Within DFT-PBEsol, ScAuO$_2$ (R$\bar{3}$m) is found to have a mass density of 8.399 g/cc, a mean nearest-neighbor separation of 2.048 angstrom, a cell parameter a of 3.216 angstrom, a unit cell dimension c of 18.14 angstrom and an avg. NN distance at the Sc site (6 neighbors) of 2.106 angstrom.
Within DFT-r2SCAN, Al$_3$In$_3$Sb$_2$As$_4$ (P3m1) is found to have a lowest zone-centre optic mode frequency (negative when imaginary) of 30.80 cm⁻¹.